DFT results

According to PET-OMat-S (machine-learned potential), CdPbSSe in Cm has a Hill shear modulus of 6.00 GPa, a Young's modulus (Voigt–Reuss–Hill average) of 16.55 GPa, a Poisson's ratio (Voigt–Reuss–Hill average) of 0.378, a longitudinal sound velocity v_l (polycrystalline) of 2.284 km s⁻¹, a transverse elastic wave velocity in the polycrystal of 1.011 km s⁻¹ and a Debye temperature from elastic constants of 108.8 K.
At the MACE-MPA-0 (machine-learned potential) level, GaB3As4 in P3m1 shows a Hill shear modulus of 44.08 GPa, a Young's modulus (Voigt–Reuss–Hill average) of 116.2 GPa, an elastic stiffness coefficient c11 of 156.8 GPa, an elastic stiffness coefficient c12 of 61.43 GPa, an elastic stiffness coefficient c13 of 86.03 GPa and an elastic stiffness coefficient c33 of 195.8 GPa.